Computed values

We ran PBEsol on HSE06 geometries on interstitial Fe in alpha-Al₂O₃ (spin-1/2 center with charge +3 and approximate inversion symmetry (Ci)) and found that its combined contribution of all aluminum atoms to the net spin magnetisation is 0.01 electrons, its combined contribution of all iron atoms to the net spin magnetisation is 0.89 electrons and its combined contribution of all oxygen atoms to the net spin magnetisation is 0.10 electrons.